First-principles data

We ran r2SCAN on Ca$_4$Cr$_6$O$_{16}$Re in C2 and found that its net magnetic moment μ is 0.04 μ_B/atom.
When CrO$_6$W in P4/mmm is calculated with SCAN, the net magnetic moment μ is 0.00 μ_B/atom.